DFT results

Y₂RuIr₃P₄ (No. 115) | r2SCAN | electrons per atom (filled shells, Y 4d) 2.2 | band centre from the Fermi level (filled shells, Y 4d) -3.24 eV | electrons per atom (filled shells, Ru 4d) 7.3 | band centre from the Fermi level (filled shells, Ru 4d) -2.92 eV | electrons per atom (filled shells, Ir 5d) 7.8 | band centre from the Fermi level (filled shells, Ir 5d) -4.03 eV
lutetium iodide (No. 148) | r2SCAN+rVV10 | electrons per atom (filled shells, Lu 5d) 1.9 | electrons per atom (filled shells, Lu 4f) 14 | band centre from the valence band top (filled shells, Lu 4f) -4.35 eV | electrons per atom (filled shells, I 5p) 5.3 | band centre from the valence band top (filled shells, I 5p) -1.53 eV
Sb₄S₃ (No. 166) | r2SCAN+rVV10 | electrons per atom (filled shells, Sb 5s) 1.9 | band centre from the Fermi level (filled shells, Sb 5s) -9.11 eV | electrons per atom (filled shells, Sb 5p) 2.7 | electrons per atom (filled shells, S 3p) 4.6 | band centre from the Fermi level (filled shells, S 3p) -3.79 eV
CsNpO₄ (No. 14) | r2SCAN | electrons per atom (filled shells, Cs 5p) 5.9 | band centre from the valence band top (filled shells, Cs 5p) -6.38 eV | electrons per atom (filled shells, Np 6d) 1.7 | band centre from the valence band top (filled shells, Np 6d) -3.27 eV | electrons per atom (filled shells, Np 5f) 3.6 | band centre from the valence band top (filled shells, Np 5f) -1.95 eV
plutonium tetrachloride (No. 13) | r2SCAN+rVV10 | electrons per atom (filled shells, Pu 6d) 2.2 | electrons per atom (filled shells, Pu 5f) 4.9 | band centre from the valence band top (filled shells, Pu 5f) -1.21 eV | electrons per atom (filled shells, Cl 3p) 5.2 | band centre from the valence band top (filled shells, Cl 3p) -1.91 eV
Sr₂MnSnO₆ (No. 225) | r2SCAN+U | electrons per atom (filled shells, Mn 3d) 4.8 | band centre from the valence band top (filled shells, Mn 3d) -4.07 eV | electrons per atom (filled shells, Sn 5s) 0.5 | band centre from the valence band top (filled shells, Sn 5s) -7.18 eV | electrons per atom (filled shells, Sn 5p) 0.9 | band centre from the valence band top (filled shells, Sn 5p) -4.39 eV
Na3Pu2F8 (Cmmm) | r2SCAN+U | electrons per atom (filled shells, Pu 6d) 0.8 | band centre from the Fermi level (filled shells, Pu 6d) -8.22 eV | electrons per atom (filled shells, Pu 5f) 5.6 | band centre from the Fermi level (filled shells, Pu 5f) -1.44 eV | electrons per atom (filled shells, F 2p) 5.6 | band centre from the Fermi level (filled shells, F 2p) -7.61 eV
MgRh₂Ga₂ (No. 127) | r2SCAN | electrons per atom (filled shells, Rh 4d) 8.5 | band centre from the Fermi level (filled shells, Rh 4d) -2.72 eV | electrons per atom (filled shells, Ga 4s) 1.1 | band centre from the Fermi level (filled shells, Ga 4s) -7.37 eV | electrons per atom (filled shells, Ga 4p) 2.3 | band centre from the Fermi level (filled shells, Ga 4p) -3.79 eV
ScTi₂NiCu₂Al₃ (No. 38) | r2SCAN | electrons per atom (filled shells, Cu 3d) 9.6 | band centre from the Fermi level (filled shells, Cu 3d) -3.62 eV | electrons per atom (filled shells, Al 3p) 2.6 | band centre from the Fermi level (filled shells, Al 3p) -3.04 eV
La₃Ga₂Si₃ (No. 63) | r2SCAN | electrons per atom (filled shells, La 5d) 2.2 | band centre from the Fermi level (filled shells, La 5d) -2.07 eV | electrons per atom (filled shells, La 4f) 0.1 | band centre from the Fermi level (filled shells, La 4f) -1.61 eV | electrons per atom (filled shells, Ga 4s) 1.0 | band centre from the Fermi level (filled shells, Ga 4s) -7.18 eV
NaV(NH₃)O₃ (No. 173) | r2SCAN | electrons per atom (filled shells, H 1s) 0.4 | band centre from the valence band top (filled shells, H 1s) -6.29 eV
BeSnN₂ (No. 33) | r2SCAN | electrons per atom (filled shells, Sn 5s) 0.9 | band centre from the valence band top (filled shells, Sn 5s) -7.62 eV | electrons per atom (filled shells, Sn 5p) 1.1 | band centre from the valence band top (filled shells, Sn 5p) -3.38 eV | electrons per atom (filled shells, N 2p) 4.2 | band centre from the valence band top (filled shells, N 2p) -2.79 eV
MnFeN₂ (No. 160) | r2SCAN | electrons per atom (filled shells, Mn 3d) 5.2 | band centre from the Fermi level (filled shells, Mn 3d) -3.10 eV | electrons per atom (filled shells, Fe 3d) 6.1 | band centre from the Fermi level (filled shells, Fe 3d) -3.83 eV | electrons per atom (filled shells, N 2p) 4.3 | band centre from the Fermi level (filled shells, N 2p) -4.64 eV
Sr₂AgAu₄Sb₃ (No. 115) | r2SCAN+rVV10 | electrons per atom (filled shells, Sb 5p) 4.1 | band centre from the Fermi level (filled shells, Sb 5p) -3.60 eV
NaBaAsF₆ (No. 149) | r2SCAN | electrons per atom (filled shells, Ba 5p) 5.9 | band centre from the valence band top (filled shells, Ba 5p) -10.81 eV | electrons per atom (filled shells, As 4s) 1.8 | band centre from the valence band top (filled shells, As 4s) -7.05 eV | electrons per atom (filled shells, As 4p) 1.2 | band centre from the valence band top (filled shells, As 4p) -5.36 eV
La₃ZrZn₄ (No. 123) | r2SCAN | electrons per atom (filled shells, La 5d) 2.7 | band centre from the Fermi level (filled shells, La 5d) -1.62 eV | electrons per atom (filled shells, La 4f) 0.2 | band centre from the Fermi level (filled shells, La 4f) -0.97 eV | electrons per atom (filled shells, Zr 4d) 3.5 | band centre from the Fermi level (filled shells, Zr 4d) -1.61 eV
La₂RuIr₃Ga₄ (No. 115) | r2SCAN | electrons per atom (filled shells, Ir 5d) 8.1 | band centre from the Fermi level (filled shells, Ir 5d) -2.53 eV | electrons per atom (filled shells, Ga 4s) 1.1 | band centre from the Fermi level (filled shells, Ga 4s) -6.94 eV | electrons per atom (filled shells, Ga 4p) 2.1 | band centre from the Fermi level (filled shells, Ga 4p) -3.32 eV
C₂₀H₁₇N₃O₃ (No. 1) | r2SCAN+rVV10 | electrons per atom (filled shells, N 2p) 2.8 | band centre from the valence band top (filled shells, N 2p) -6.56 eV
LiGdRhSb (No. 216) | r2SCAN | electrons per atom (filled shells, Sb 5s) 1.5 | band centre from the valence band top (filled shells, Sb 5s) -9.95 eV | electrons per atom (filled shells, Sb 5p) 3.7 | band centre from the valence band top (filled shells, Sb 5p) -3.35 eV
LiTl₂V₃F₁₂ (No. 166) | r2SCAN+U | electrons per atom (filled shells, Tl 6s) 1.9 | band centre from the valence band top (filled shells, Tl 6s) -4.46 eV | electrons per atom (filled shells, Tl 6p) 0.3 | band centre from the valence band top (filled shells, Tl 6p) -5.12 eV | electrons per atom (filled shells, V 3d) 2.9 | band centre from the valence band top (filled shells, V 3d) -2.75 eV
SmCdTl (No. 194) | r2SCAN | electrons per atom (filled shells, Tl 6p) 2.8 | band centre from the Fermi level (filled shells, Tl 6p) -1.97 eV
LiLaTe (P-6m2) | r2SCAN+rVV10 | electrons per atom (filled shells, La 5d) 2.5 | band centre from the Fermi level (filled shells, La 5d) -2.39 eV | electrons per atom (filled shells, La 4f) 0.1 | band centre from the Fermi level (filled shells, La 4f) -2.63 eV | electrons per atom (filled shells, Te 5s) 1.6 | band centre from the Fermi level (filled shells, Te 5s) -12.88 eV
La₅Co₂Ag (No. 140) | r2SCAN | electrons per atom (filled shells, Ag 4d) 9.7 | band centre from the Fermi level (filled shells, Ag 4d) -5.04 eV
Sc4Co2Pt (R-3m) | r2SCAN | electrons per atom (filled shells, Sc 3d) 1.9 | band centre from the Fermi level (filled shells, Sc 3d) -1.73 eV | electrons per atom (filled shells, Co 3d) 8.0 | band centre from the Fermi level (filled shells, Co 3d) -1.60 eV | electrons per atom (filled shells, Pt 5d) 8.9 | band centre from the Fermi level (filled shells, Pt 5d) -4.09 eV
Li₂BaGeSe₂S₂ (No. 5) | r2SCAN | electrons per atom (filled shells, Ba 5p) 6.0 | band centre from the valence band top (filled shells, Ba 5p) -12.13 eV | electrons per atom (filled shells, Ge 4s) 1.2 | band centre from the valence band top (filled shells, Ge 4s) -9.48 eV | electrons per atom (filled shells, Ge 4p) 2.2 | electrons per atom (filled shells, Se 4p) 4.9
YInSn (Cmcm) | r2SCAN | electrons per atom (filled shells, Sn 5s) 1.4 | band centre from the Fermi level (filled shells, Sn 5s) -7.24 eV | electrons per atom (filled shells, Sn 5p) 2.7 | band centre from the Fermi level (filled shells, Sn 5p) -2.38 eV
MnFe3P4 (Pm) | r2SCAN | electrons per atom (filled shells, Mn 3d) 6.0 | band centre from the Fermi level (filled shells, Mn 3d) -2.56 eV | electrons per atom (filled shells, Fe 3d) 7.0 | band centre from the Fermi level (filled shells, Fe 3d) -2.41 eV | electrons per atom (filled shells, P 3p) 3.6 | band centre from the Fermi level (filled shells, P 3p) -5.11 eV
RaCa₂As₂ (No. 164) | r2SCAN+rVV10 | electrons per atom (filled shells, As 4s) 1.8 | band centre from the valence band top (filled shells, As 4s) -8.60 eV | electrons per atom (filled shells, As 4p) 5.0 | band centre from the valence band top (filled shells, As 4p) -0.57 eV
ZrNi12Al3 (P4/mmm) | r2SCAN | electrons per atom (filled shells, Zr 4d) 3.3 | band centre from the Fermi level (filled shells, Zr 4d) -3.18 eV | electrons per atom (filled shells, Ni 3d) 8.9 | band centre from the Fermi level (filled shells, Ni 3d) -2.04 eV | electrons per atom (filled shells, Al 3p) 2.4 | band centre from the Fermi level (filled shells, Al 3p) -4.32 eV
ScPd7Si2 (I4/mmm) | r2SCAN | electrons per atom (filled shells, Sc 3d) 1.7 | band centre from the Fermi level (filled shells, Sc 3d) -2.76 eV | electrons per atom (filled shells, Pd 4d) 9.3 | band centre from the Fermi level (filled shells, Pd 4d) -3.51 eV | electrons per atom (filled shells, Si 3p) 2.7 | band centre from the Fermi level (filled shells, Si 3p) -4.53 eV
Ag2VF6 (P21/c) | r2SCAN+U | electrons per atom (filled shells, Ag 4d) 9.9 | band centre from the valence band top (filled shells, Ag 4d) -0.97 eV | electrons per atom (filled shells, V 3d) 2.7 | band centre from the valence band top (filled shells, V 3d) -4.09 eV | electrons per atom (filled shells, F 2p) 5.6 | band centre from the valence band top (filled shells, F 2p) -4.32 eV
Nb₂Ni₂In (No. 127) | r2SCAN | electrons per atom (filled shells, In 5p) 2.4 | band centre from the Fermi level (filled shells, In 5p) -3.51 eV